Simulation summary

OFR2 predicts that Y$_{4}$Pt$_{4}$GaSn in P4/mnc, no. 128 (remark: doubtful: it includes the strain energy of another functional's geometry) has a ΔE vs. P4/m order of -3.461 meV/atom.